Experimentally, C (P63/mmc) has a = 2.47, c = 6.724 Å (2H graphite, X-ray powder diffraction). When graphite (C) (P63/mmc) is calculated with rVV10, the unit-cell parameter a is 2.470 Å and the c is 6.763 Å.

We ran PBE on the S_N defect (next to 3 Si) in ordered Ge₁.₅Si₁.₅N₄ (P-6) (1 of 16 replaced) and found that its unit-cell parameter a is 8.135 Å, its c is 3.020 Å, its average distance from the impurity site to the 3 nearest atoms is 2.151 Å and its relative variation of the volume per atom is 6.392 %.